Calculated properties

1. Ti2Mn3Si [P63/mmc], (10-12) surface: r2SCAN work function 3.7 eV
2. tetragonal chromium titanium niobium oxide (CrTiNbO₆) [P4₂nm]: r²SCAN+U+rVV10 magnetic moment 0.0 μB/atom
3. orthorhombic intermetallic GdYPt [Pnma], (001) surface plane: r2SCAN adsorption energy of H by r2SCAN -0.79 eV
4. monoclinic PdN₆O₁₄ [P2₁/c], (110) surface plane: r²SCAN+rVV10 surface energy 0.2 J/m2
5. Hf2Zr2O [P-3m1]: r²SCAN+rVV10 density 9.93 g/cm³, energy above competing phases 169 meV/atom, cohesive energy 6.71 eV/atom, states at Fermi level 0.62 per eV per atom
6. tetragonal erbium iron silicide (Er₂Fe₃Si₅) [P4/mnc]: r2SCAN (remark: 4f levels left out) calculated band gap 0.0 eV [experiment: band gap = 0 eV (a metal, no gap)]
7. Co2VGe [Fm-3m], (111) surface: r2SCAN surface energy 2.3 J/m2
8. rhombohedral intermetallic LaMg₂Ni₉ [R3̄m]: r2SCAN volume 13 Å³/atom
9. tetragonal intermetallic Ta₂PtBe₂ [P4/mbm], (210) surface plane: r2SCAN surface energy 3.2 J/m2
10. KFeF4 [Cmcm]: r²SCAN+U largest atomic moment 4.03 μB, magnetisation 0.00 T, lead of parallel spins over the best other order -96 meV per magnetic atom
11. Cu2ZrCl6 [P1]: r²SCAN+D4 density 3.43 g/cm³, energy above competing phases 10 meV/atom
12. MnP-type PtGe [Pnma], (101) surface: r2SCAN work function 5.0 eV
13. monoclinic yttrium hafnium nitride (YHf₄N₆) [C2/m]: r2SCAN density 10.31 g/cm³, energy above competing phases 127 meV/atom, cohesive energy 7.14 eV/atom, states at Fermi level 0.16 per eV per atom
14. ZrCuZn5 [P4/mmm], (001) surface: RPBE adsorption energy of O by RPBE 0.29 eV, adsorption energy of CO by RPBE -0.99 eV, adsorption energy of O less that of CO by RPBE 1.28 eV
15. orthorhombic yttrium mercury telluride (Y₂HgTe) [Cmcm]: r²SCAN+rVV10 calculated band gap 0.0 eV
16. tetragonal intermetallic Fe₅Ni₂ [I4/mmm], (105) surface plane: r2SCAN surface energy 2.4 J/m2
17. spinel magnesium scandium sulfide, Hᵢ center: r²SCAN+rVV10, against HSE06's band edges defect's deepest level, from the nearer band edge 0.52 eV, defect's donor level, below the conduction-band bottom 0.52 eV, defect's acceptor level, above the valence-band top 2.10 eV, formation energy of interstitial H⁺ at the valence-band top 0.06 eV
18. cubic lanthanum osmium oxide (La₄Os₆O₁₉) [I23]: r2SCAN bulk modulus 144 GPa
19. monoclinic lanthanum copper telluride (La₂CuTe₄) [P2₁]: r2SCAN magnetic moment 0.0 μB/atom
20. Tl2Zn3F8 [C2/m]: HSE06 calculated least direct gap 5.17 eV
21. rhombohedral potassium dysprosium oxide (KDyO₂) [R3̄m], neutral V_O center, O-rich: r2SCAN formation energy 7.2 eV
22. NeV8C6 [Immm], no spin: r2SCAN volume 10 Å³/atom
23. tetragonal intermetallic BaRh₂Sn₂ [I4/mmm], (105) surface plane: PBEsol work function 3.4 eV
24. monoclinic Zn₃SeS₂ [Cc], V_S center: the study of a defect in DD-RSH-CAM (with r²SCAN's lattice and size correction) defect's acceptor level by DD-RSH-CAM, above the valence-band top 3.16 eV, defect's deepest level by DD-RSH-CAM, from the nearer band edge 1.82 eV, anion vacancy's donor level below the conduction-band bottom, by DD-RSH-CAM 1.84 eV
25. ZrTiPd [Amm2], (001) surface: r2SCAN adsorption energy of F by r2SCAN -3.18 eV
26. W2Ni21B6 [Fm-3m], (111) surface: RPBE adsorption energy of H by RPBE -0.60 eV, adsorption energy of CH3 by RPBE 0.79 eV, adsorption energy of H less that of CH3 by RPBE -1.39 eV
27. tetragonal barium zinc nitride (Ba₂ZnN₂) [I4/mmm]: HSE06 calculated band gap 1.3 eV
28. tetragonal holmium silver telluride (HoAgTe₂) [P4̄2₁m]: r²SCAN+rVV10 volume 29 Å³/atom
29. triclinic ordered CuIn₀.₅Al₀.₅Se₀.₅S₁.₅ [P1]: derived from a search for surface states (r²SCAN) (remark: may differ on a face or cut of like energy) share of the crystal's semilocal gap that the face keeps 100 %
30. cubic intermetallic Zr₂RuOs [Fm3̄m]: r2SCAN magnetic moment 0.0 μB/atom
31. La2NiP [Cmcm]: r2SCAN formation energy -1.0 eV/atom
32. ZrRh2Au [P4/mmm]: r2SCAN bulk modulus 210 GPa